Calculated properties

* In₂Al₂P₃Sb (space group Pmm2): r2SCAN (remark: without LO-TO splitting) highest Γ-point phonon frequency 405 1/cm
* KNaRbIrH₆ (space group F-43m): PET-OMat-S+D3(BJ) (machine-learned potential) (remark: without LO-TO splitting) highest Γ-point phonon frequency 2196 1/cm
* YNiHgGe₂ (space group I-4m2), +2.25% biaxial strain in the (001) plane: WC (remark: without LO-TO splitting) highest Γ-point phonon frequency 298 1/cm
* AlInSbBi (space group Pmm2), -0.8% biaxial strain in the (010) plane: PBEsol (remark: without LO-TO splitting) highest Γ-point phonon frequency 293 1/cm
* Ti₃Mo₂ (space group R-3m), +2% biaxial strain in the (0001) plane: HISS (remark: without LO-TO splitting) highest Γ-point phonon frequency 282 1/cm
* Ti₂Nb₂N₃ (space group I4/mmm): PET-OMat-S (machine-learned potential) (remark: without LO-TO splitting) highest Γ-point phonon frequency 629 1/cm
* ClBr (space group P2₁/c): r2SCAN+D3(BJ) (remark: without LO-TO splitting) highest Γ-point phonon frequency 386 1/cm
* B4P2AsSb (space group P-4m2): PBEsol (remark: without LO-TO splitting) highest Γ-point phonon frequency 745 1/cm
* TiIrGe (space group F-43m): PBEsol (remark: without LO-TO splitting) highest Γ-point phonon frequency 236 1/cm
* BaMgPt₂O₆ (space group Amm2): r2SCAN (remark: without LO-TO splitting) highest Γ-point phonon frequency 716 1/cm
* In₄Sb₃P (space group Cm), +2% uniaxial strain along [001], other dimensions held: PBEsol (remark: without LO-TO splitting) highest Γ-point phonon frequency 273 1/cm
* NaScTe₂ (space group P6₃/mmc): PBEsol (remark: without LO-TO splitting) highest Γ-point phonon frequency 253 1/cm